Computed values

| Compound | Symmetry | System | Functional | Heat of formation [eV per atom] |
|---|---|---|---|---|
| Rb2Pb2Ti2O7 | P-3m1 | - | r²SCAN | -2.41 |
| Cr₂₅In₄Zn₇₅N₁₀₄ | P1 | no spin | r²SCAN | -0.24 |
| PaCo3B2 | P6/mmm | - | r²SCAN | -0.43 |
| Sn₇PdCs₈I₈O₄₈ | P312 | - | r²SCANh | -1.07 |